First-principles data

We ran PBEsol on r2SCAN geometries on substitutional Ga on the Mo site in amorphous Mo2C (site-averaged) (remark: not checked against measurements; a learned potential made the glass; sites were chosen for an easy hop of the host's atom) and found that its binding energy to a neighboring Mo vacancy (positive = attractive) is 0.28 eV.